1. Si•(O₂Si) dangling bond near the Si(001)/SiO₂ boundary in interface model 2, 0.9 Å into the amorphous SiO2 from interface 1, total charge 0, reaction: Si-H + HCl → Si-Cl + H2: HSE06 (remark: one path at one site in one model; not checked against measurements) forward barrier 1.54 eV, reverse barrier 1.43 eV, reaction energy (final less initial state) 0.11 eV
2. O vacancy near the interface of La-doped HfO2/SiO2 on Si(001), 1.8 Å into the amorphous HfO2 from interface 2, the first interface of SiO2 with HfO2, total charge +1, reaction: H in the O vacancy → the vacancy + H on a nearby anion: r2SCAN (remark: one path at one site in one model; not checked against measurements) forward barrier 3.15 eV
3. a regular Si-O bond near the interface of amorphous SiO2 on amorphous InGaZnO4, 0.1 Å into the amorphous InGaZnO4 from interface 2, total charge 0, reaction: Si-O + H2 → Si-H + H-O: r2SCAN+rVV10 (remark: one path at one site in one model; an end point may not be fully relaxed; more than one step, with one saddle converged; the path dips below its start; not checked against measurements) forward barrier 1.80 eV
4. N dangling bond (backed by two Al and one Ga) near the interface of Si₃N₄ on the polar faces of Al₀.₂₅Ga₀.₇₅N, 0.8 Å into the Al0.25Ga0.75N from interface 2, the N face, (000-1), of Al0.25Ga0.75N against Si3N4, total charge 0, reaction: N• + H2 → N-H + H: RPBE (remark: one path at one site in one model; the released atom ends up bonded, not free; the start is hardly a minimum; the H2 is bound to the site; no saddle lies above both ends; not checked against measurements) forward barrier 0.00 eV
5. SiO₂ on biaxially strained Si₀.₇₅Ge₀.₂₅(001) (in-plane lattice constant of Si), Si dangling bond (backed by two Si and one Ge, a centre of the Pb family) near the interface, 0.9 Å into the Si0.75Ge0.25 from interface 1, total charge -1, reaction: Si-H → H in one of that atom's back bonds: r2SCAN (remark: one path at one site in one model; a carrier stays in the bands, so the reacting atoms have another charge; the same calculation in HSE06 missed its lab check) forward barrier 1.72 eV, reverse barrier 0.05 eV, reaction energy (final less initial state) 1.67 eV
6. Si dangling bond back-bonded to two Si and one O near the Al₂O₃/Si(001) interface, 0.6 Å into the Si from interface 1, the upper (001) face of Si against Al2O3, total charge 0, reaction: Si-H → H in one of that atom's back bonds: HISS (remark: one path at one site in one model; the same calculation in HSE06 missed its lab check) forward barrier 2.28 eV, reverse barrier 0.11 eV, reaction energy (final less initial state) 2.16 eV
7. C dangling bond (backed by three Si, a C adatom over a second-layer C) near the interface of nitrided SiO2 on the polar faces of 4H-SiC, 0.5 Å into the amorphous SiO2 from interface 1, the Si face, (0001), of 4H-SiC against nitrided SiO2, total charge +1, reaction: C-H + H in a bond of the channel → bare C + H2: HSE06 (remark: one path at one site in one model; the bonds that change differ from those named; an end point may not be fully relaxed; more than one step, with one saddle converged; this method missed its lab check) forward barrier 1.29 eV
8. N dangling bond (backed by two Si) near the interface of Si₃N₄ on the polar faces of GaN, 2.7 Å into the amorphous Si3N4 from interface 1, the Ga face, (0001), of GaN against Si3N4, total charge 0, reaction: N• + H2 → N-H + H: r2SCAN+rVV10 (remark: one path at one site in one model; the released atom ends up bonded, not free; not checked against measurements) forward barrier 0.32 eV, reverse barrier 1.79 eV, reaction energy (final less initial state) -1.47 eV